- intermediate minimum on the potential energy surface for the gas-phase oxidative addition RhCl3 + N2H4 → Rh(NH2)2Cl3, singlet state, old and new bonds both present: PBE0-D3(BJ)//ωB97X-D3(BJ) (remark: not checked against measurements; a ground state's spin is unsure) enthalpy change from the free reactants at 298 K -189.3 kJ mol⁻¹